Simulation summary

Formula & Symmetry & System & Functional & Result \\
\hline
As5Ga2In5P2 & Cm & germanium-for-phosphorus substitution (Ge_P) (next to 1 Ga and 3 In), substitution level 1/6 & LDA & computed ε(lowest unoccupied) − ε(highest occupied) 0.000 eV \\
F3Na2O4SV & P-1 & - & HSE06 & computed ε(lowest unoccupied) − ε(highest occupied) 3.325 eV; highest spin magnetic moment among all atomic sites 1.641 μ_B \\
sphalerite-type cadmium selenide & - & tellurium-for-cadmium substitution (Te_Cd), doped with 6.25% tellurium & GGA-PBEsol & computed ε(lowest unoccupied) − ε(highest occupied) 0.268 eV \\
β-MoSi2 & P6222 & Br substituting for Si, 1 in 18 & HSE06 & computed ε(lowest unoccupied) − ε(highest occupied) 0.000 eV \\
geikielite (magnesium metatitanate) & - & ruthenium-for-titanium substitution (Ru_Ti), substitution level 1/14 & HSE06 & computed ε(lowest unoccupied) − ε(highest occupied) 2.163 eV; total spin moment per cell 2 μ_B; highest spin magnetic moment among all atomic sites 1.348 μ_B \\
K2SO3 & P-3m1 & Cl substituting for O, 1 in 18 & HSE06 & computed ε(lowest unoccupied) − ε(highest occupied) 2.644 eV; total spin moment per cell 1 μ_B; highest spin magnetic moment among all atomic sites 0.353 μ_B \\
Al3In4Sb7 & Cm & germanium-for-antimony substitution (Ge_Sb) (site 5 of 7), substitution level 1/21 & HSE06 & computed ε(lowest unoccupied) − ε(highest occupied) 0.000 eV \\
Pb4SnSe2Te3 & Cm & neutral Pb vacancy (site 1 of 4), 30-atom cell & SCAN0 & computed ε(lowest unoccupied) − ε(highest occupied) 1.151 eV \\
MgHg3Se2Te2 & Cmm2 & - & LDA & computed ε(lowest unoccupied) − ε(highest occupied) 0.021 eV \\
lutetium pyrosilicate (Lu2Si2O7) & P21/m & phosphorus-for-oxygen substitution (P_O) (site 5 of 5), substitution level 1/28 & HISS & computed ε(lowest unoccupied) − ε(highest occupied) 2.398 eV; total spin moment per cell 1 μ_B; highest spin magnetic moment among all atomic sites 0.364 μ_B \\
CuMgP & P4/nmm & silicon-for-phosphorus substitution (Si_P), doped with 12.5% silicon & GGA-PBEsol & computed ε(lowest unoccupied) − ε(highest occupied) 0.000 eV \\
MnCl2Br2 & P-1 & neutral Mn vacancy, 30-atom cell & GAM & computed ε(lowest unoccupied) − ε(highest occupied) 0.151 eV \\